DFT results

Formula & Symmetry & Functional & Energy gain of noncollinear order over the lowest collinear state [meV per magnetic atom] & Noncollinear stabilization energy with the crystal structure held fixed [meV per magnetic atom] & Noncoplanar stabilization energy relative to the most stable coplanar or collinear spin configuration [meV per magnetic atom] & Stabilization energy of the most stable spin configuration found, collinear or not, relative to the trial's own configuration [meV per magnetic atom] & net magnetic moment per magnetic atom with unconstrained spin directions [μ_B] & Magnetisation μ₀M with spins free to rotate [T] \\
\hline
FeNiAs & Pm & r2SCAN & 0.0 & 0.0 & 0.0 & 0.0 & 0.00 & 0.00 \\
hexagonal Mn$_{5}$Si$_{3}$ & P6$_{3}$/mcm, hexagonal & r2SCAN & 0.0 & 0.0 & 0.0 & 0.0 & 2.80 & 1.62 \\